{"compound": "cubic strontium titanium trioxide", "space_group": "Pm-3m, #221", "system": "cobalt atom occupying a strontium lattice site", "method": "r²SCAN with HSE06 band edges", "remark": "this method missed its lab check", "highest thermodynamically stable charge state [e]": 3, "lowest thermodynamically stable charge state [e]": -1}
{"compound": "ordered Mg0.25Zn0.75Se", "space_group": "P-43m, #215", "system": "antimony atom occupying a zinc lattice site, ordered alloy", "method": "HSE06", "remark": "a charge may not be stable", "highest thermodynamically stable charge state [e]": 3}
{"compound": "ordered Mg0.75Cd0.25Te", "space_group": "P-43m, #215", "system": "hafnium atom occupying a cadmium lattice site, ordered alloy", "method": "r²SCAN+rVV10 with HSE06 band edges", "highest thermodynamically stable charge state [e]": 2, "lowest thermodynamically stable charge state [e]": 0.00}
{"compound": "inverse spinel dizinc stannate", "space_group": "P4_122, #91", "system": "iridium atom occupying a zinc lattice site, substitutional site 4a, coordination number 6 with O ligands, mean bond length at the site 2.13 Å", "method": "r²SCAN with HSE06 band edges", "remark": "a further charge may be stable", "highest thermodynamically stable charge state [e]": 3, "lowest thermodynamically stable charge state [e]": 0.00}